When Pb on Ga's site in beta-Ga2O3 (C2/m) (on the 4i site with 6 O neighbours at a mean 2.00 Å, in the growth that favours it most, with chemical potentials relative to the elements of -1.39 eV for Pb and -3.57 eV for Ga) is calculated with r²SCAN with HSE06 band edges (remark: not checked against measurements), the defect formation energy at the valence band maximum (q = +1) is -1.10 eV, the defect formation energy at the valence band maximum (q = 0) is 2.21 eV, the defect formation energy at the valence band maximum (q = -1) is 5.60 eV and the defect formation energy with EF halfway between the VBM and CBM is 0.99 eV.

When the F_O defect in corundum (Al₂O₃) (at the chemical-potential limit giving the lowest formation energy, Δμ(F) = -5.17 eV, Δμ(O) = -5.51 eV (elemental references)) is calculated with r²SCAN with HSE06 band edges (remark: not checked against measurements), the defect formation energy at the valence band maximum (q = +1) is -3.86 eV, the defect formation energy at the valence band maximum (q = -1) is 11.48 eV and the defect formation energy with EF halfway between the VBM and CBM is 0.20 eV.

We ran r²SCAN with HSE06 band edges on the Ruᵢ defect in zinc-blende GeSi (dopant-favourable growth limit, μ_Ru − μ_Ru(elemental) = -1.7 eV) (remark: a lower state may be missing; the defect may not keep this charge in a larger cell; not checked against measurements) and found that its defect formation energy at the valence band maximum (q = +2) is 3.74 eV.

When interstitial K in MgO (Fm-3m) (in the growth that favours it most, with chemical potentials relative to the elements of 0 eV for K) is calculated with r²SCAN with HSE06 band edges + a hydrogenic model with r²SCAN's band mass (remark: a lower state may be missing; not checked against measurements), the defect formation energy at the valence band maximum (q = 0) is 12.92 eV.

We ran r²SCAN with HSE06 band edges on the Arᵢ defect in m-ZrO₂ (dopant-favourable growth limit, μ_Ar − μ_Ar(elemental) = 0 eV) (remark: a lower state may be missing; not checked against measurements) and found that its defect formation energy at the valence band maximum (q = +2) is 3.05 eV, its defect formation energy at the valence band maximum (q = +1) is 4.93 eV, its defect formation energy at the valence band maximum (q = 0) is 6.31 eV, its defect formation energy at the valence band maximum (q = -1) is 11.12 eV and its defect formation energy with EF halfway between the VBM and CBM is 6.31 eV.

When the Ru_Nb defect in ferroelectric NbLiO₃ (at the chemical-potential limit giving the lowest formation energy, Δμ(Ru) = -1.39 eV, Δμ(Nb) = -7.72 eV (elemental references)) is calculated with r²SCAN with HSE06 band edges (remark: not checked against measurements), the defect formation energy at the valence band maximum (q = +3) is -3.84 eV, the defect formation energy at the valence band maximum (q = +2) is -2.59 eV, the defect formation energy at the valence band maximum (q = +1) is -1.12 eV, the defect formation energy at the valence band maximum (q = 0) is 0.61 eV, the defect formation energy at the valence band maximum (q = -1) is 3.80 eV and the defect formation energy at the valence band maximum (q = -2) is 7.33 eV.

We ran r²SCAN with HSE06 band edges on interstitial Ti in FeSi-type RuSi (P213) (in the growth that favours it most, with chemical potentials relative to the elements of -1.73 eV for Ti) (remark: an unsure finite-size correction; a lower state may be missing; the defect may not keep this charge in a larger cell; not checked against measurements) and found that its defect formation energy at the valence band maximum (q = +4) is 6.11 eV and its defect formation energy at the valence band maximum (q = +3) is 5.96 eV.

We ran r²SCAN with HSE06 band edges on the Mn_Ti defect in anatase TiO₂ (at the chemical-potential limit giving the lowest formation energy, Δμ(Mn) = -4 eV, Δμ(Ti) = -7.8 eV (elemental references)) (remark: not checked against measurements) and found that its defect formation energy at the valence band maximum (q = +3) is -1.35 eV, its defect formation energy at the valence band maximum (q = +1) is -0.17 eV, its defect formation energy at the valence band maximum (q = 0) is 0.43 eV, its defect formation energy at the valence band maximum (q = -1) is 3.17 eV and its defect formation energy with EF halfway between the VBM and CBM is 0.43 eV.